Computed values

compound  space group  system  functional  remark  result
beta-Ga2O3  C2/m  As on O's site, charge 0, spin 1/2, on the O site with 3 Ga at a mean 1.91 Å, about Cs symmetry  DD-PBE0 on HSE06 geometries  this charge is never the stable one  net spin magnetization summed over all As sites 0.61 electrons; net spin magnetization summed over all Ga sites 0.10 electrons; net spin magnetization summed over all O sites 0.29 electrons
gallium(III) arsenide  -  Ga vacancy (V(Ga)), -2 charge state, S = 1/2, near-C3v symmetry  DD-PBE0 on HSE06 geometries  sensitive to the k-mesh  net spin magnetization summed over all As sites 0.85 electrons; net spin magnetization summed over all Ga sites 0.15 electrons
beta-Si3N4  P63/m  As on Si's site, charge -2, spin 1/2, about C1 symmetry  DD-PBE0 on HSE06 geometries  this charge is never the stable one  net spin magnetization summed over all As sites 0.57 electrons; net spin magnetization summed over all N sites 0.34 electrons; net spin magnetization summed over all Si sites 0.09 electrons
4H-carborundum  -  As-H pair (As(Si)–H(i)), 4H polytype, quasi-cubic silicon site, +1 charge state, spin-1/2, approximately Cs symmetry  PBEsol on HSE06 geometries  this charge is never the stable one  net spin magnetization summed over all As sites 0.32 electrons; net spin magnetization summed over all C sites 0.39 electrons; net spin magnetization summed over all H sites 0.11 electrons; net spin magnetization summed over all Si sites 0.18 electrons